DFT-PBE gives Al<sub>5</sub>BN<sub>8</sub>Sc<sub>2</sub> (P3m1) a reciprocal of the direction-averaged inverse hole effective mass of 1.742 m0.

DFT-PBEsol gives α-germanium(IV) nitride (-1.5% [1-100] uniaxial strain) (remark: doubtful) a reciprocal of the direction-averaged inverse hole effective mass of 1.374 m0.

DFT-r2SCAN predicts that rubidium trisulfide (Cmc2<sub>1</sub>) (same cell size and shape as K<sub>2</sub>S<sub>3</sub>) (remark: doubtful) has a reciprocal of the direction-averaged inverse hole effective mass of 2.504 m0.

DFT-PBEsol predicts that ordered Ba<sub>0.5</sub>Sr<sub>0.5</sub>ZrO<sub>3</sub> (I-42m) (remark: doubtful) has a reciprocal of the direction-averaged inverse hole effective mass of 2.923 m0.

DFT-r2SCAN predicts that Pb2ZrSnO6 (Amm2) (-2.25% biaxial strain in the (100) plane) has a reciprocal of the direction-averaged inverse hole effective mass of 0.583 m0.

DFT-PBE gives CdPbS<sub>2</sub> (Cm) a reciprocal of the direction-averaged inverse hole effective mass of 0.944 m0.

DFT (LDA) predicts that O<sub>6</sub>Sb<sub>2</sub>Sn (R3) (+1.5% strain along the [11-20] axis, no transverse cell relaxation) (remark: doubtful) has a reciprocal of the direction-averaged inverse hole effective mass of 2.377 m0.

mBJ predicts that theta-aluminum oxide (+2% strain along the [001] axis, no transverse cell relaxation) has a reciprocal of the direction-averaged inverse hole effective mass of 4.211 m0.